Calculated properties

[DFT-r2SCAN] HfPt₂Cu(100) surface (I4/mmm, #139), d_slab = 4.0 Å: mean nearest-neighbour distance = 2.708 Å, film thickness measured between the outermost atomic centers = 2.065 Å, shortest nearest-neighbor distance = 2.707 Å
[LDA (VWN)] Ti2Sn3Se10 (C2/m), sheet, 2 layers (remark: doubtful: the cells may differ in a second way, such as a distortion that only some of them made, so their differences needn't come from the stated change): electronic DOS in a window of about ±0.2 eV centered on the Fermi energy = 0.267 states/eV per atom
[SOGGA11] Sr₂Pd₃P₃ (Immm, #71), Ba_Sr defect (next to 6 P and 8 Pd), substitution level 1/8: electronic DOS in a window of about ±0.4 eV centered on the Fermi energy = 0.410 states/eV per atom
[DFT (LDA)] LiTiAlGa (Pmm2): electronic DOS in a window of about ±0.4 eV centered on the Fermi energy = 0.422 states/eV per atom